DFT results

DFT (PBEsol) predicts that hexagonal MoP in P6_3/mmc (biaxially strained by +2% in the (0001) plane) has a density of states within about 0.2 eV of the Fermi energy of 0.414 states/eV per atom, a mean Fermi velocity ⟨v_F⟩ of 5.972 10⁵ m/s, an elastic strain energy of 11.57 meV per atom and an average in-plane stress (tensile positive) of 6.709 GPa.
TM gives rhombohedral FeNa2RuS6 in R-3 a density of states within about 0.2 eV of the Fermi energy of 0.732 states/eV per atom, a near-E_F spin polarization of 8.44 % and a largest atomic spin magnetic moment of 1.887 Bohr magnetons.
r²SCAN+D3(BJ) predicts that 3R-TaSe2 in R3m (at 4 GPa) has a density of states within about 0.2 eV of the Fermi energy of 0.740 states/eV per atom and a mean Fermi velocity ⟨v_F⟩ of 2.945 10⁵ m/s.
DFT (r2SCAN) gives orthorhombic Cu3Ni3V2 in Pmmm ([010] axis strained uniaxially by +3.6%) a density of states within about 0.2 eV of the Fermi energy of 0.778 states/eV per atom, a near-E_F spin polarization of 82.10 % and a largest atomic spin magnetic moment of 1.695 Bohr magnetons.
DFT (PBEsol) predicts that Y2Ni3ZnGe4 in P-4m2 (at 4 GPa) has a density of states within about 0.2 eV of the Fermi energy of 0.349 states/eV per atom.
DFT (PBEsol) predicts that cubic Co3CrS4 in P-43m (biaxially strained by -1% in the (001) plane) (remark: doubtful: the average over energy may be far from the value at the Fermi level itself, and can even change the other way) has a density of states within about 0.2 eV of the Fermi energy of 0.854 states/eV per atom.
DFT (r2SCAN) predicts that cubic Co4FePt in F-43m has a density of states within about 0.2 eV of the Fermi energy of 0.813 states/eV per atom, a near-E_F spin polarization of -67.10 %, an isotropic shear modulus μ (Hill approximation) of 77.06 GPa, a Hill Young's modulus E_H of 206.1 GPa, an elastic constant C11 of 302.5 GPa and an elastic constant C12 of 164.9 GPa.
SCAN predicts that orthorhombic Mg3Te4Y in Cmmm (biaxially strained by +3% in the (001) plane) has a density of states within about 0.2 eV of the Fermi energy of 0.350 states/eV per atom, an elastic strain energy of 13.26 meV per atom and an average in-plane stress (tensile positive) of 2.589 GPa.
vdW-DF2 gives tetragonal Al4Co5Cu in P4/mmm (at 2.5 GPa) a density of states within about 0.2 eV of the Fermi energy of 0.648 states/eV per atom and a largest atomic spin magnetic moment of 0.000 Bohr magnetons.
DFT (PBEsol) gives rhombohedral Ir3Ni2Pd2 in R3m (constrained to the Pd2Co3Ni2 lattice) a density of states within about 0.2 eV of the Fermi energy of 1.185 states/eV per atom.
In experiments on MnPd (CuAuI type, P4/mmm), the ordered moment is 4.4 μB (for Mn, 298 K, neutron diffraction). EV93 gives tetragonal MnPd in P4/mmm (remark: not the ground state) a density of states within about 0.2 eV of the Fermi energy of 0.373 states/eV per atom, a mean Fermi velocity ⟨v_F⟩ of 6.653 10⁵ m/s, a near-E_F spin polarization of -30.64 % and a largest atomic spin magnetic moment of 3.945 Bohr magnetons.
DFT (PBEsol) predicts that tetragonal Ag3AuBa2Ge4 in P-4m2 (at 3 GPa) has a density of states within about 0.2 eV of the Fermi energy of 0.467 states/eV per atom.